Ga4N2AsP (space group P21), 2 + 2 superlattice by GGA-PBEsol -> average distance from P to its 4 nearest neighbors 2.305 Å, average distance from As to its 4 nearest neighbors 2.382 Å